DFT results

Crystal, Case, Method, Remark, Result
amorphous HfO2 with 6.7 OH per nm², "reaction [C6H6N]* + ZrCl4 → Cl* + [C6H6N]ZrCl3 at a full inhibitor layer of aniline (bound by aniline + OH* → C6H6N* + H2O; 4.2 per nm²), less one molecule per cell,, 1.19 nm² cell, gas at 10 Pa", transition-state theory on HSE06-D3(BJ)//r²SCAN+rVV10, "not checked against measurements; from a constrained structure, not a true saddle; one patch of a glass that a learned potential made; the constraint may raise the top; the products lie above the transition state; with estimated vibrations", log10 of the rate constant from the adsorbed state in s⁻¹ at 250 °C -2.7
bare (100) face of TiN, "MoO2Cl2 adsorbed on a full inhibitor layer of p-toluidine (bound by toluidine → C7H8N* + ½ H2; 5.6 per nm²), less one molecule per cell,, 1.78 nm² supercell, gas pressure 10 Pa", transition-state theory on r²SCAN+rVV10, not checked against measurements; it binds more strongly between the inhibitors; with estimated vibrations, "log10 of the fractional coverage of physisorbed or chemisorbed intact molecules in equilibrium with the gas at 400 °C, not counting reactions -9.0"
(101) face of α-cristobalite (SiO2) bearing 4.9 single silanol groups per square nanometer, "HfCl4 adsorbed on a full inhibitor layer of (dimethylamino)trimethylsilane (bound by SiMe3(NMe2) + H* → SiC3H9* + C2H7N; 2.5 per nm²), less one molecule per cell,, 1.63 nm² periodic slab model", transition-state theory on rev-vdW-DF2//r²SCAN+rVV10, not checked against measurements; with estimated vibrations, Arrhenius activation energy of molecular desorption at 250 °C 0.91 eV; log10 of the rate coefficient for molecular desorption in s⁻¹ at 150 °C 7.3; log10 of the rate coefficient for molecular desorption in s⁻¹ at 250 °C 9.4; log10 of the rate coefficient for molecular desorption in s⁻¹ at 350 °C 10.8
bare Ru(0001), "bis(1-dimethylamino-2-propoxo)copper adsorbed, 1.57 nm² cell, gas at 10 Pa", transition-state theory on r²SCAN+rVV10, the adsorbed molecule has a nearly broken bond, "log10 of the fractional coverage of physisorbed or chemisorbed intact molecules in equilibrium with the gas at 250 °C, not counting reactions 0.0"
bare Cu(111) slab, "reaction [C4H9S]* + Ru(acac)2(CO)2 → acac* + [C4H9S]Ru(acac)(CO)2 (Ru(acac)2(CO)2 = bis(acetylacetonato)dicarbonylruthenium) at a full inhibitor layer of butanethiol (bound by BuSH → C4H9S* + ½ H2; 6.1 per nm²), less one molecule per cell,, 1.48 nm² periodic slab model", rev-vdW-DF2//r²SCAN+rVV10, "not checked against measurements; a lower path may exist; a surface atom is drawn up, over an unknown barrier; an inhibitor lifts off the surface, over an unknown barrier; from a constrained structure, not a true saddle", "transition-state level, with the zero of energy at the separated reactants 3.78 eV; activation barrier from the adsorbed state 4.57 eV"
bare W(110) slab, "H2 adsorbed on a full inhibitor layer of benzenethiol (bound by PhSH → C6H5S* + ½ H2; 2.0 per nm²), 1.48 nm² periodic slab model", optB88-vdW//r²SCAN+rVV10, r2SCAN+rVV10 missed its lab check on layers' densities and losses, non-dissociative adsorption energy (negative if bound) -0.08 eV